First-principles data

formula, space group, case, functional, remark, result
Ga4AlSb5, I-4, -, DFT (r2SCAN), -, hole effective mass (harmonic mean over directions) 0.098 m_e
AgZn₂BO₄, I4̄2m, -, DFT (LDA), -, hole effective mass (harmonic mean over directions) 1.423 m_e
KNa2GaH6, Fm-3m, -, PBEsol+D3(BJ), -, hole effective mass (harmonic mean over directions) 4.070 m_e
Zn2GeSi2O8, C2/m, -, DFT (r2SCAN), doubtful, hole effective mass (harmonic mean over directions) 2.543 m_e
K3NaCu4S4, C2/m, -, DFT (r2SCAN), -, hole effective mass (harmonic mean over directions) 0.315 m_e; ΔE_mix vs. P63/mmc KCuS and P63/mmc NaCuS 12.21 meV atom⁻¹
Cd₄At₇Cl, P1, -, WC, -, hole effective mass (harmonic mean over directions) 0.419 m_e
BaScCuSe₃, Cmcm, -, DFT (r2SCAN), -, hole effective mass (harmonic mean over directions) 0.469 m_e
LuTeH, P6̄m2, -, DFT (PBEsol), -, hole effective mass (harmonic mean over directions) 0.144 m_e; G_Hill 62.83 GPa; E_Hill 149.4 GPa; C11 151.7 GPa; C12 40.55 GPa
ordered Ba₂SiSe₀.₅S₃.₅, P1, -, DFT (r2SCAN), -, hole effective mass (harmonic mean over directions) 0.806 m_e; ΔE_mix vs. P21/m Ba₂SiSe₄ and P21/m Ba₂SiS₄ 7.523 meV atom⁻¹
BeZn₂S₃, Imm2, -, DFT (LDA), -, hole effective mass (harmonic mean over directions) 0.440 m_e
Ba2V2O7, C2/m, -, r2SCAN+rVV10, -, hole effective mass (harmonic mean over directions) 2.715 m_e
ordered In₀.₈Ga₀.₂P₀.₂As₀.₈, Cm, -, DFT (r2SCAN), -, hole effective mass (harmonic mean over directions) 0.069 m_e
SiSe (silicon monoselenide), Cmc2₁, -, MVS, -, hole effective mass (harmonic mean over directions) 1.079 m_e
YInSe₃, R3m, -, DFT (LDA), -, hole effective mass (harmonic mean over directions) 0.410 m_e
Mg₄HgPbSe₄Te₂, Cm, -, DFT (LDA), -, hole effective mass (harmonic mean over directions) 0.900 m_e
SnGeS2Se2, P21/m, -, r2SCAN+rVV10, -, hole effective mass (harmonic mean over directions) 0.577 m_e
KRb₂Ag₃O₆, P2/m, -, r2SCAN-L, doubtful, hole effective mass (harmonic mean over directions) 1.772 m_e
Li2Al2Se3S, C2, -, BEEF-vdW, doubtful, hole effective mass (harmonic mean over directions) 0.684 m_e
ordered Ba₀.₅Ca₀.₅TiO₃, Pmm2, -, DFT (PBEsol), -, hole effective mass (harmonic mean over directions) 1.236 m_e
LaCuO₃, Pbcm, -, r2SCAN+D3(BJ), doubtful, hole effective mass (harmonic mean over directions) 2.116 m_e
Ga₆AsN₅, P31m, -, DFT (PBEsol), -, hole effective mass (harmonic mean over directions) 0.341 m_e; G_Hill 86.90 GPa; E_Hill 219.5 GPa; maximum zone-centre phonon frequency ω_max of the modelled cell 639.3 cm^-1; ΔE_mix vs. P63mc GaN and P63mc GaAs 143.2 meV atom⁻¹; VRH Poisson's ratio 0.263
Ga₂Se₃ (gallium(III) selenide), C2/m, -, DFT (r2SCAN), -, hole effective mass (harmonic mean over directions) 0.576 m_e
GaScInN₃, Cc, -, SOGGA11, doubtful, hole effective mass (harmonic mean over directions) 2.891 m_e
Mg2Ge2P3Sb, C2, -, DFT (PBEsol), -, hole effective mass (harmonic mean over directions) 0.213 m_e; G_Hill 25.74 GPa; E_Hill 67.55 GPa; maximum zone-centre phonon frequency ω_max of the modelled cell 370.3 cm^-1; VRH Poisson's ratio 0.312; longitudinal sound velocity vl (polycrystalline) 5.150 km/s
CuTa₂O₆ (copper(II) tantalate), Imm2, -, HSEsol, -, hole effective mass (harmonic mean over directions) 1.425 m_e; largest local spin magnetic moment μ_spin 0.744 μ_B
Cd3ZnS3Te, Cm, -, HISS, doubtful, hole effective mass (harmonic mean over directions) 0.401 m_e
CoFCl, P21/m, "sheet, 1 layer", mTASK, -, hole effective mass (harmonic mean over directions) 6.142 m_e; largest local spin magnetic moment μ_spin 2.801 μ_B
Mo₃S₃SeTe₂, Cm, "2D slab, N = 2 layers", r2SCAN+D3(BJ), -, hole effective mass (harmonic mean over directions) 2.041 m_e
Ga₃SiCP₂N, Pm, -, MS-B86bl, -, hole effective mass (harmonic mean over directions) 0.391 m_e; ΔE_mix vs. Pm Ga₃SiCN₃ and Pm Ga₃SiCP₃ 81.68 meV atom⁻¹
Sb₂OSSe, C2/m, -, DFT (LDA), -, hole effective mass (harmonic mean over directions) 0.761 m_e
ScBi₂SbTe₆, Pm, -, DFT (LDA), -, hole effective mass (harmonic mean over directions) 0.214 m_e
Fr₂Na₃I₅, C2/m, -, DFT (r2SCAN), doubtful, hole effective mass (harmonic mean over directions) 1.141 m_e